First-principles data

self-trapped holes (a peroxide at charge +2) in amorphous InGaZnO4 (cooled at 270 K/ps) (on atoms within a few Å of an O site at the top of the valence band, originally bonded to Ga at 1.82 Å, Zn at 1.86 Å, In at 2.24 Å, Fermi level at the conduction band minimum, against the perfect film) was studied in DD-PBE0 (remark: a learned potential made the glass; not checked against measurements, and a related check on crystals missed; one site in one model), where its E_f (q = +2) equals 4.63 eV.
Within transition-state theory on rev-vdW-DF2//r²SCAN+rVV10, (cyclopentadienyl)tris(dimethylamido)hafnium adsorbed on amorphous HfO2 with 6.7 OH per nm² (1.19 nm² cell) (remark: not checked against measurements; includes a rearrangement of the surface; one patch of a glass that a learned potential made) is found to have an Arrhenius E_des for intact molecular desorption at 250 °C of 1.32 eV, a log10 of the rate coefficient for molecular desorption in s⁻¹ at 150 °C of 7.8, a log10 of the rate coefficient for molecular desorption in s⁻¹ at 250 °C of 10.8 and a log10 of the rate coefficient for molecular desorption in s⁻¹ at 350 °C of 12.9.